Compound & Space group & System & Functional & Remark & Top optical phonon [cm-1] \\
\hline
ordered PbGe$_{0.25}$Sn$_{0.75}$ & Amm2, No. 38 & (010) in-plane biaxial strain of -1.6% & r²SCAN & without LO-TO splitting & 192 \\